Computed values

β-Ge3N4 (P63/m), electrons | PBEsol on HSE06 bands | highest phonon energy ħω_max 115 meV
CuHfSiAs (No. 129) | PBEsol + spin-orbit coupling | highest phonon energy ħω_max 44 meV
YbZn2Sb2 (P-3m1) | PBEsol + spin-orbit coupling | highest phonon energy ħω_max 22 meV
ordered Mg0.5Zn0.5O (No. 26), mobile holes (h⁺) | PBEsol on HSE06 bands + spin-orbit coupling | highest phonon energy ħω_max 83 meV